Calculated properties

Calculations on an m-HfO2 (-101) slab in vacuum (P21/c, 8 cation layers) (after adsorption of 3 HCl per 35 Å² on each of the two surfaces) with r2SCAN on r2SCAN+rVV10 geometries (remark: not checked against measurements) yield a surface energy (mean of both faces, relative to the crystal and free HCl at 0 K) of -0.2 J/m2 and an energy relative to the bulk monoclinic (P21/c) phase and free HCl at 0 K of -44.1 meV per cation.